With DFT (r2SCAN), we obtain for Ca3Al2Se6O18 (space group R-3c) a hole mass (in the ab plane) of 12 m_e and a hole mass (along c) of 18 m_e.